DFT results

PBE run on rutile TiO2 in P42/mnm, no. 136, (100) facet, 11.6 Å film finished: mean distance to the nearest neighbour = 1.889 Å, distance between the film's outermost nuclei = 11.22 Å, shortest distance between two atoms = 1.850 Å
PBEsol run on Pb4SnSe5 in R-3m, no. 166, (11-20) facet, 4.3 Å film finished: mean distance to the nearest neighbour = 2.790 Å, distance between the film's outermost nuclei = 2.017 Å, shortest distance between two atoms = 2.724 Å
PBEsol run on TiSiC2 in P63mc, (10-10) surface, 11.2 Å film finished: mean distance to the nearest neighbour = 1.898 Å, distance between the film's outermost nuclei = 10.44 Å, shortest distance between two atoms = 1.785 Å
r²SCAN run on TaNbRu2 in P4/mmm, no. 123, (110) facet, 10.7 Å film finished: mean distance to the nearest neighbour = 2.649 Å, distance between the film's outermost nuclei = 8.872 Å, shortest distance between two atoms = 2.546 Å
PBE run on Ti2NP in R-3m, (11-20) surface, 9.5 Å film finished: mean distance to the nearest neighbour = 2.180 Å, distance between the film's outermost nuclei = 8.656 Å, shortest distance between two atoms = 2.044 Å
PBEsol run on ZrO2 in Pca21, (100) surface, 7.9 Å film finished: mean distance to the nearest neighbour = 2.018 Å, distance between the film's outermost nuclei = 7.162 Å, shortest distance between two atoms = 2.013 Å
PBEsol run on InGa2Sb2Bi in P3m1, (11-20) surface, 6.7 Å film finished: mean distance to the nearest neighbour = 2.697 Å, distance between the film's outermost nuclei = 5.208 Å, shortest distance between two atoms = 2.631 Å
PBEsol run on rock salt AgCl in Fm-3m, no. 225, (110) facet, 15.4 Å film finished: mean distance to the nearest neighbour = 2.663 Å, distance between the film's outermost nuclei = 13.61 Å, shortest distance between two atoms = 2.611 Å